Ca3Si2Se6 (C2/m) | r²SCAN | density 3.52 g/cm³ | energy above competing phases 11 meV/atom | cohesive energy 4.27 eV/atom
monoclinic Ba1 H12 Ir2 Nd2 Te1 (C2/m) | r²SCAN | density 6.93 g/cm³ | energy above competing phases 8 meV/atom
hexagonal Gd1 In3 O9 Y2 (P63cm) | r²SCAN | density 6.45 g/cm³ | energy above competing phases 3 meV/atom | cohesive energy 5.84 eV/atom
trigonal B30 C6 Cd1 Mg2 N24 (P-3) | r²SCAN | density 2.48 g/cm³ | energy above competing phases 88 meV/atom | cohesive energy 6.57 eV/atom
hexagonal Al2 Cs1 Li1 Zn12 (P-62m) | r²SCAN+rVV10 | density 5.65 g/cm³ | cohesive energy 1.90 eV/atom | states at Fermi level 0.207 per eV per atom
CsIr2Al9 (P6/mmm) | r²SCAN | density 5.31 g/cm³ | energy above competing phases 27 meV/atom | cohesive energy 4.42 eV/atom | states at Fermi level 0.26 per eV per atom
triclinic K1 Mo5 S9 Se1 (P-1) | revTPSS | density 3.92 g/cm³ | states at Fermi level 0.37 per eV per atom
cubic As7 Tc3 (Im-3m) | r²SCAN+rVV10 | density 8.15 g/cm³ | energy above competing phases 6 meV/atom | cohesive energy 4.40 eV/atom | states at Fermi level 0.44 per eV per atom
trigonal Cu1 Gd2 O4 Rb1 (P-3m1) | r²SCAN+U+rVV10 | density 6.57 g/cm³
tetragonal Al1 K1 Te2 (I-42d) | r²SCAN | density 3.67 g/cm³ | energy above competing phases 38 meV/atom | cohesive energy 3.18 eV/atom
monoclinic Br2 Cl2 Hg2 Zn1 (C2) | r²SCAN+rVV10 | density 6.05 g/cm³ | energy above competing phases 47 meV/atom | cohesive energy 2.10 eV/atom
cubic N8 Nb1 Ti7 (Fm-3m) | r²SCAN | density 5.81 g/cm³ | energy above competing phases 27 meV/atom | cohesive energy 6.69 eV/atom | states at Fermi level 0.40 per eV per atom
orthorhombic O2 Te1 (P212121) | r²SCAN+rVV10 | density 5.67 g/cm³ | cohesive energy 3.79 eV/atom; vs lab value: O2 Te1 (P41212): cohesive energy 3.57 eV per atom (heats of formation); O2 Te1 (paratellurite, P41212): density 6.018 g/cm³ (298 K, X-ray diffraction)
Th3MnSi5 (P-62m) | r²SCAN | density 7.97 g/cm³ | energy above competing phases 41 meV/atom | cohesive energy 5.56 eV/atom | states at Fermi level 0.65 per eV per atom
triclinic Mo6 N39 Ti30 W1 (P1) | r²SCAN | density 6.16 g/cm³ | energy above competing phases 19 meV/atom | cohesive energy 6.50 eV/atom | states at Fermi level 0.32 per eV per atom
AlB2-type MnB2 (P6/mmm) | r²SCAN+rVV10 | density 5.42 g/cm³ | energy above competing phases 7 meV/atom | cohesive energy 5.71 eV/atom | states at Fermi level 0.08 per eV per atom; vs lab value: density 5.37 g/cm³ (X-ray density)